Within HSE06, MnCoPtNi [Pmmm] (-0.75% biaxial strain in the (001) plane) is found to have a magnetization M of 1.9 μB/atom.
Cu2Si2S3O3 [Pmm2, No. 25] was studied in HSE06+D3(BJ) (remark: doubtful), where its ω_max(Γ) of the simulation cell equals 1014 cm^-1.
VZnCaO4 [Imma, No. 74] was studied in HSE06, where its largest local magnetic moment (spin contribution) equals 0.791 μ_B.
AlNi2Mg [P4/mmm, No. 123] was studied in AM05, where its formation energy from the elements equals -0.4 eV per atom.
Within LDA, Ge2NiCl6 [P-3, No. 147] is found to have an electron effective mass m* of 2.15 mₑ.
GaAg2BaS4 [I-42m, No. 121] was studied in HISS, where its calculated energy band gap equals 0.0 eV.
Within vdW-DF3-opt2, HgNa2SiTe4 [I-42m, No. 121] (remark: without LO-TO splitting) is found to have a highest-frequency Γ mode without LO–TO splitting of 358 cm^-1.
Within r2SCAN, FeMnB2 [Amm2, No. 38] (+3% biaxial strain in the (001) plane) (remark: without LO-TO splitting) is found to have a highest-frequency Γ mode without LO–TO splitting of 727 cm^-1.
Al2PtV [P4/mmm, No. 123] was studied in PBEsol, where its elastic stiffness coefficient c13 equals 143.2 GPa, its elastic stiffness coefficient c33 equals 229.2 GPa, its elastic stiffness coefficient c44 equals 109.6 GPa, its isotropically averaged Drude plasma energy equals 4.307 eV, its ab-plane unscreened plasma frequency equals 4.497 eV and its free-carrier plasma energy in the c direction equals 3.897 eV.
ordered ZnSe0.125Te0.875 [P3m1, No. 156] (-1% biaxial strain in the (10-10) plane) was studied in PET-OMAD-S (machine-learned potential), where its volume equals 27 Å³/atom.
Within rVV10, HfTe2S [P2_1/m, No. 11] is found to have a K0 of 42 GPa.
Within r2SCAN+D3(BJ)-ATM, Ca3V2O8 [C2/m] is found to have a volume of 13 Å³/atom.
Within DD-r2SCANH, TiGeO4 [P2_1/c, No. 14] is found to have a calculated minimum direct band gap of 3.436 eV.
HgZn3Te2S2 [Cm] was studied in AM05, where its volume equals 25 Å³/atom.
Within LDA, MgBa2SeO6 [Fm-3m, No. 225] is found to have a calculated energy band gap of 0.8 eV.
TiZrN [Cmmm, No. 65] was studied in r2SCAN, where its calculated energy band gap equals 0.0 eV.
γ-AlTi [P4/mmm, No. 123] was studied in PBEsol, where its electronic density of states near the Fermi level (within about 0.2 eV) equals 0.929 states/eV per atom and its mean carrier speed at the Fermi energy equals 3.606 10⁵ m/s.
Within r2SCAN+rVV10, Cu4NiRu [P4/mmm, No. 123] is found to have a calculated energy band gap of 0.0 eV.
Within HSE06, ScTiAg [P4/nmm] is found to have a formation energy from the elements of -0.1 eV per atom.
PdLi2H6 [Fm-3m, No. 225] was studied in RPA@r2SCAN, where its formation energy from the elements equals -0.2 eV per atom.
Within r2SCAN-L, eta-Sn4Au [Ccce, No. 68] is found to have a calculated energy band gap of 0.0 eV.
K4FrBr5 [Immm, No. 71] was studied in r2SCAN+D3(BJ) (remark: without LO-TO splitting), where its highest-frequency Γ mode without LO–TO splitting equals 145 cm^-1.
Within MACE-MPA-0+D3(BJ) (machine-learned potential), Cd2SiO4 [C2/m, No. 12] is found to have a volume of 11 Å³/atom.
Within MACE-MPA-0 (machine-learned potential), TiAl2MgO6 [R3, No. 146] is found to have an elastic stiffness coefficient c44 of 89.51 GPa, a Hill-averaged Poisson ratio of 0.275, a longitudinal wave speed cL in a polycrystal of 9.139 km s⁻¹, a vt (polycrystal) of 5.093 km s⁻¹ and a Debye temperature from elastic wave velocities of 795.7 K.
Within r2SCAN, Ti4AsN2S [P-6m2, No. 187] is found to have an electronic density of states near the Fermi level (within about 0.2 eV) of 0.348 states/eV per atom.
CsK2In2I5 [C2/m] was studied in PBEsol, where its K0 equals 14 GPa.
Within PBEsol, Mo5CrV4 [Amm2, No. 38] is found to have a K0 of 248 GPa.
SnRuIrTi [I-4m2, No. 119] was studied in PBEsol (remark: without LO-TO splitting), where its highest-frequency Γ mode without LO–TO splitting equals 243 cm^-1.
RhZr2Y [P4mm, No. 99] was studied in SCAN, where its formation energy from the elements equals -0.4 eV per atom.
SnHgCs2Te4 [I-42m, No. 121] was studied in PET-OMAD-S (machine-learned potential), where its volume equals 38 Å³/atom.
AlGa2As3 [C222_1, No. 20] was studied in PBEsol, where its hole eff. mass (directional harmonic avg.) equals 0.130 mₑ, its arithmetic mean of the Voigt and Reuss shear moduli equals 41.81 GPa, its VRH-averaged elastic modulus E equals 104.7 GPa, its Hill-averaged Poisson ratio equals 0.252 and its Vickers hardness (empirical model) equals 6.313 GPa.
Na3TeO4Cl [P-43m] was studied in HSE06+BSE, where its lowest direct exciton binding energy equals 2.282 eV and its photon energy of the first optically allowed exciton resonance equals 3.382 eV.